DFT results

When TiCu2Zn (No. 216) is calculated with SevenNet-0 (machine-learned potential), the formation energy per atom is -0.1 eV/atom.
We ran HSE06 on SrPt3Al2 (No. 191) (remark: doubtful: it includes the strain energy of another functional's geometry) and found that its formation energy per atom is -1.2 eV/atom.
We ran r2SCAN on RbKAg2Se2 (No. 164) and found that its formation energy per atom is -0.8 eV/atom.
When Sc2MoSi5 (No. 107) is calculated with PBEsol, the formation energy per atom is -0.4 eV/atom.